First-principles data

| crystal | case | functional | remark | O 1s XPS peak shift in binding energy, referenced to O with 2 bonded H neighbours in H₂O vapour [eV] |
|---|---|---|---|---|
| α-cristobalite SiO₂(101) slab with single (Q3) silanols at a coverage of 4.9 nm⁻² | O atom (in Cl3H2HfO3Sn; bonded to H, Sn and Hf) of the adsorbed product of the step Sn-O-H* + HfCl4 → Sn-O-HfCl3* + HCl (earlier: SnCl4 binds at O-H and loses Cl as HCl, then H2O replaces the grafted group's Cl with OH, releasing HCl (three times)), coverage 0.61 per nm² | PBEsol ΔSCF on r2SCAN+rVV10 geometries | not checked against measurements; the product may have lower forms | -1.40 |